crystal, space group, system, experiment, theory, result
orthorhombic Pb3Cl5Br, "Cmc21, No. 36", at a pressure of 4.5 GPa, -, LDA, volume per atom 23.2 Å^3/atom
delta-molybdenum mononitride, "P63mc, No. 186", [0001] axis strained uniaxially by +3.6%, "unstrained MoN (hexagonal, N superlattice, P63mc): a = 5.725, c = 5.608 Å; unstrained MoN (phase not stated): density = 9180 kg/m³", PBEsol, a 5.626 angstrom; unit-cell parameter c 5.833 angstrom; density ρ 9.137 g/cc; average nearest-neighbour interatomic distance 2.146 angstrom; shortest bond length from N to its first coordination sphere 2.126 angstrom; longest N–X distance (X = first-shell neighbor) 2.243 angstrom